First-principles data

compound; space group; system; theory; electron affinity [eV]
(102)-oriented GaAg2BS4 surface; I-4, No. 82; S termination above Ag2GaBS, from the bulk band edges; r²SCAN; 3.8
(101)-oriented GaNi2Ti2Sb surface; I-42d, No. 122; Ni termination above TiSb, Ni and TiGa, from the bulk band edges; HSE; 3.8
(101)-oriented strontium gallium tantalate surface; I4/m, No. 87; half a layer of Ga termination above O, from the bulk band edges; r²SCAN; 0.5
(010)-oriented C-type ferric metaphosphate surface; -; FeO termination above O, from the bulk band edges; HSE; 6.1